DFT results

Ga1 Pd3 Pt1 in Pnma / r²SCAN / average Bader volume per Pd atom: 15.3 Å3 / average Bader volume per Pt atom: 17.5 Å3 / average Bader volume per Ga atom: 11.0 Å3